thermal atomic layer deposition of NiAl on the Al/Ni-terminated NiAl(110) surface with sequential pulses of allyl(cyclopentadienyl)nickel and Al(CH3)3, doses: 10 Pa for 2 s then 100 Pa for 10 s, with 5 s purges; a mean-field microkinetic model on RPBE//rev-vdW-DF2 (worse than guessing on published processes) (remark: this model missed its lab check; the model has no sink for the precursor's carbon, so any that stays limits growth; the cycles deposit an excess of the co-reactant's metal, with solid C favoured; the co-reactant alone keeps depositing its own metal); net Al atom uptake per ALD cycle at 400 °C 1.2 atoms/nm²; net Ni atom uptake per ALD cycle at 400 °C 0.00 atoms/nm²